{"formula": "CH2OH/NiAl(100) (Al-terminated)", "xc": "RPBE//rev-vdW-DF2", "remark": "the same calculation in rev-vdW-DF2 missed its lab check", "formation energy (against CH4(g), H2O(g) and H2(g)) [eV]": 0.73}
{"formula": "nitrogen atom adsorbed on Al/Co-terminated CoAl (110) with a prior N coverage of 4.4 per nm²", "case": "lateral cell area: 0.91 nm²", "xc": "r2SCAN+rVV10//rev-vdW-DF2", "remark": "the same calculation in rev-vdW-DF2 missed its lab check on clean surfaces; the program warned about an electronic state; the layer rearranges into a higher form than its reference, and a lower one may exist; the slab's lower magnetic state isn't used", "formation energy (against NH3(g) and H2(g)) [eV]": 0.81, "change in adsorption energy from the clean surface (positive if weaker) [eV]": 0.78}
{"formula": "near-interfacial H_i defect in an a-La2O3/a-SiO2 stack", "case": "in a-La2O3 4.0 Å from interface 1, nearest neighbours 1 La + 1 O when q = +1, 3 La when q = -1, EF set at the a-La2O3 valence-band edge, reference H2 molecules", "xc": "r²SCAN", "remark": "one site in one model; includes a wider rearrangement of the stack; not checked against measurements", "formation energy (charge -1) [eV]": 2.60}
{"formula": "Si-on-Hf substitution near the interface between an orthorhombic Hf0.5Zr0.5O2(100) overlayer and amorphous SiO2", "case": "4.5 Å into the orthorhombic Hf0.5Zr0.5O2 from interface 1, at a site bonded to 7 O, Fermi level at the VBM of orthorhombic Hf0.5Zr0.5O2, against Si and hcp Hf", "xc": "HSE06", "remark": "one site in one model; a hybrid's energy for a metal is a doubtful reference; not checked against measurements", "formation energy (charge 0) [eV]": 4.35, "formation energy (charge -1) [eV]": 9.53, "formation energy (charge -2) [eV]": 14.37}
{"formula": "substitutional chlorine impurity (Cl_O) in amorphous In-Ga-Zn-O of composition In:Ga:Zn = 3:2:1", "case": "O site with d(O–Ga) = 1.89 Å, d(O–Zn) = 1.94 Å and d(O–In) = 2.18, 2.49 Å in the defect-free cell, εF at CBM, μ = ½E(Cl2) and ½E(O2)", "xc": "DD-PBE0", "remark": "a learned potential made the glass; not checked against measurements; one site in one model; includes a lasting rearrangement of the glass", "formation energy (charge +1) [eV]": 2.30}
{"formula": "interstitial O in amorphous In-Ga-Zn-O with an In:Ga:Zn atomic ratio of 4:1:1", "case": "at a site where it rests at charge 0 as a peroxide ion, with O bonded to Ga at 2.00 Å, In at 2.26 Å, Zn at 2.30 Å, and O bonded to Zn at 1.99 Å, Ga at 2.03 Å, In at 2.28 Å, Fermi level at the conduction band minimum, against ½O2", "xc": "r²SCAN", "remark": "a learned potential made the glass; not checked against measurements, and a related check on crystals missed; a single hole may be bound too weakly; one site in one model; includes a lasting rearrangement of the glass", "formation energy (charge -1) [eV]": -0.07}
{"formula": "Al(MeC(NMe)2)(CH3) adsorbed on Al-terminated Ni2Al3(10-11)", "case": "Me-amd: N,N'-dimethylacetamidinate", "xc": "RPBE//rev-vdW-DF2", "remark": "the same calculation in rev-vdW-DF2 missed its lab check", "formation energy (against Al(s), CH4(g), NH3(g) and H2(g)) [eV]": 4.19}
{"formula": "atomic H adsorbed on Al-terminated Al3Ti(110) precovered with 17.1 H per nm²", "case": "1.4 nm² cell", "xc": "RPBE//rev-vdW-DF2", "remark": "the same calculation in rev-vdW-DF2 missed its lab check on clean surfaces; the search may have missed a lower arrangement of the layer", "formation energy (against H2(g)) [eV]": 0.05, "change in adsorption energy from the clean surface (positive if weaker) [eV]": 0.04}
{"formula": "SiIN(CH3)2 adsorbed on Si-terminated Mo5Si3(110)", "xc": "rev-vdW-DF2", "remark": "this method missed its lab check", "formation energy (against CH4(g), NH3(g), SiH4(g), HI(g) and H2(g)) [eV]": -0.65}
{"formula": "CHOH on CH2CHCH2-precovered Mo(321) (2.7 CH2CHCH2/nm²)", "case": "lateral cell area: 1.11 nm²", "xc": "rev-vdW-DF2", "remark": "this method missed its lab check on clean surfaces", "formation energy (against CH4(g), H2O(g) and H2(g)) [eV]": 1.08, "change in adsorption energy from the clean surface (positive if weaker) [eV]": 0.17}
{"formula": "interstitial H in amorphous Ga-Sn oxide (Ga:Sn = 1:1)", "case": "mean over sites, Fermi level at the conduction band minimum, against ½H2", "xc": "DD-PBE0", "remark": "a learned potential made the glass; not checked against measurements", "formation energy (charge +1) [eV]": -0.48, "formation energy (charge -1, counting only the hydride at -1) [eV]": 0.77}
{"formula": "In-vacancy defect close to the Al2O3-on-In0.5Ga0.5As(001) interface (In0.5Ga0.5As termination: As)", "case": "2.3 Å into the In0.5Ga0.5As from interface 2, the lower As-terminated (001) face of In0.5Ga0.5As against Al2O3, at a site bonded to 4 As, Fermi level at the VBM of In0.5Ga0.5As, against tetragonal In", "xc": "HISS", "remark": "one site in one model; the defect moves or rebonds away from this site; a hybrid's energy for a metal is a doubtful reference; not checked against measurements", "formation energy (charge +1) [eV]": 1.80, "formation energy (charge 0) [eV]": 2.85, "formation energy (charge -1) [eV]": 3.93}
{"formula": "Hf(CH3O)(MeCp)2(NH3) adsorbed on Hf/N-terminated HfN(100)", "xc": "optB88-vdW//rev-vdW-DF2", "remark": "the same calculation in rev-vdW-DF2 missed its lab check", "formation energy (against Hf(s), CH4(g), H2O(g), NH3(g) and H2(g)) [eV]": 8.05}
{"formula": "Rh(CH2CHCHCH2)Cp adsorbed on Rh(211) precovered with 7.9 O per nm²", "case": "lateral cell area: 1.78 nm²", "xc": "rev-vdW-DF2", "remark": "this method missed its lab check on clean surfaces", "formation energy (against Rh(CH2CHCHCH2)Cp(g)) [eV]": -1.94, "change in adsorption energy from the clean surface (positive if weaker) [eV]": 1.90}
{"formula": "O vacancy near the interface of an amorphous SiO2 layer on a MoS2 monolayer", "case": "3.5 Å deep in amorphous SiO2 from interface 2, site coordinated to 2 Si, EF = 0 measured from the VBM of 1L MoS2, molecular O2 reference", "xc": "r2SCAN+rVV10", "remark": "one site in one model; includes a wider rearrangement of the stack; not converged with the cell's size; not checked against measurements", "formation energy (charge +2) [eV]": 5.92, "formation energy (charge +1) [eV]": 6.31}
{"formula": "near-interfacial H_i defect in an a-HfO2/a-Al2O3 stack", "case": "distance to interface 1 = 5.8 Å, in a-HfO2, CN(O) = 1 at q = +1, CN(Hf) = 3 at q = -1, EF - E_VBM(a-HfO2) = 0, μ referenced to H2 molecules", "xc": "HSE06", "remark": "one site in one model; not checked against measurements", "formation energy (charge +1) [eV]": -3.44}
{"formula": "adsorbed Al(CH3)2BrCl on the Al-terminated ZrAl3(110) slab in the D0₂₃ structure", "xc": "optB88-vdW//rev-vdW-DF2", "remark": "the same calculation in rev-vdW-DF2 missed its lab check", "formation energy (against Al(s), HBr(g), CH4(g), HCl(g) and H2(g)) [eV]": -3.15}
{"formula": "O-vacancy defect close to the HfO2-on-GaAs(001) interface (GaAs termination: Ga)", "case": "4.4 Å into the amorphous HfO2 from interface 2, the lower cation-terminated (001) face of GaAs against HfO2, at a site bonded to 3 Hf, Fermi level at the VBM of GaAs, against O2 molecules", "xc": "HSE06", "remark": "one site in one model; not checked against measurements", "formation energy (charge +1) [eV]": 4.62, "formation energy (charge 0) [eV]": 6.37}
{"formula": "near-interfacial O_i defect in an a-Al2O3/a-InGaZn4O7 stack", "case": "0.3 Å into the amorphous Al2O3 from interface 2, bonded to 3 Al at charge 0, bonded to 3 Al at charge -2, Fermi level at the VBM of amorphous InGaZn4O7, against O2 molecules", "xc": "HSE06", "remark": "one site in one model; the defect moves or rebonds away from this site; not converged with the cell's size; not checked against measurements", "formation energy (charge -1) [eV]": 2.54, "formation energy (charge -2) [eV]": 3.95}
{"formula": "an O vacancy near the interface of amorphous SiO2 on β-Ga2O3(010)", "case": "1.5 Å into the amorphous SiO2 from interface 1, at a site bonded to 2 Si, Fermi level at the VBM of β-Ga2O3, against O2 molecules", "xc": "r²SCAN", "remark": "one site in one model; includes a wider rearrangement of the stack; not checked against measurements", "formation energy (charge +2) [eV]": 3.40, "formation energy (charge +1) [eV]": 5.40}
{"formula": "SiOC(CF3)(CHC(CF3)(O)) on Ir(100)", "xc": "rev-vdW-DF2", "remark": "this method missed its lab check; some starts fell apart, so it may be short-lived", "formation energy (against H2O(g), CH4(g), SiH4(g), HF(g) and H2(g)) [eV]": 5.90}
{"formula": "SiH2I* on NiSi2(111) (Si-terminated) with 8.7 Cl per nm² pre-adsorbed", "case": "lateral cell area: 1.15 nm²", "xc": "r2SCAN+rVV10//rev-vdW-DF2", "remark": "the same calculation in rev-vdW-DF2 missed its lab check on clean surfaces; the surface itself rearranges; an adsorbed state may be short-lived", "formation energy (against SiH4(g), HI(g) and H2(g)) [eV]": -0.08, "change in adsorption energy from the clean surface (positive if weaker) [eV]": 1.61}
{"formula": "substitutional chlorine impurity (Cl_O) in amorphous In-Ga-Zn-O of composition In:Ga:Zn = 1:1:4", "case": "at an O site with original bond lengths of 1.91 and 1.92 Å (Zn–O) and 2.08 Å (In–O), EF at the CBM, relative to ½Cl2 and ½O2", "xc": "HSE06 (relaxed in HSE06)", "remark": "a learned potential made the glass; not checked against measurements; one site in one model; includes a lasting rearrangement of the glass", "formation energy (charge +1) [eV]": 0.53}
{"formula": "interstitial H near the interface of HfO2 on GaN(0001)", "case": "0.1 Å into the GaN from interface 2, the N face, (000-1), of GaN against HfO2, bonded to 1 N at charge +1, bonded to 2 Hf at charge -1, Fermi level at the VBM of GaN, against H2 molecules", "xc": "HSE06", "remark": "one site in one model; not checked against measurements", "formation energy (charge +1) [eV]": -2.68, "formation energy (charge -1) [eV]": 3.15}